Within r²SCAN, the strontium lanthanum ruthenium oxide Sr₈La₃Ru₃O₂₁ (P1) is found to have an energy above hull of 33 meV/atom, a cohesive energy of 5.59 eV/atom and a density of 5.59 g/cm³.
Within r²SCAN+rVV10, C₉H₁₃NO₃ (P2₁) is found to have a volume of 8.4 Å³/atom.
Within r²SCAN+U, the strontium bismuth iron oxide SrBiFeO₄ (P2₁/m) is found to have a field gradient Vzz (Sr) of -7.48 ×10²¹ V/m², a field gradient's asymmetry (Sr) of 0.64, a quadrupole coupling size (Sr) of 55.2 MHz, a highest NQR line (Sr) of 8.89 MHz, a field gradient Vzz (Bi) of -55.6 ×10²¹ V/m² and a field gradient's asymmetry (Bi) of 0.07.
intermetallic Ti₆Rh₂Al (C2/m) was studied in r²SCAN, where its net magnetic moment equals 0.27 μB/atom.
Sr2RhPdIn4 (Amm2) was studied in r²SCAN, where its bulk modulus equals 54 GPa.
the cadmium platinum oxide CdPt₃O₆ (Cmmm) was studied in r²SCAN, where its electrons per atom (filled shells, Cd 4d) equals 9.9, its band centre from the valence band top (filled shells, Cd 4d) equals -7.90 eV, its electrons per atom (filled shells, Pt 5d) equals 7.9, its band centre from the valence band top (filled shells, Pt 5d) equals -4.08 eV, its electrons per atom (filled shells, O 2p) equals 4.9 and its band centre from the valence band top (filled shells, O 2p) equals -5.30 eV.
Within r²SCAN+rVV10, CsRb₂BP₂ (C2/c) is found to have a distance to the next valence band of 0.00 eV.
Within r²SCAN+U, Li₄MnCl₆F (I4̄m2) is found to have an electron density of states mass of 1.0 m_e, an effective density of conduction states at 300 K of 2.6e+19 per cm³, a distance to the conduction bottom of the other spin of 2.91 eV, a hole mass of 2.2 m_e, a hole density of states mass of 1.6 m_e and an effective density of valence states at 300 K of 4.9e+19 per cm³.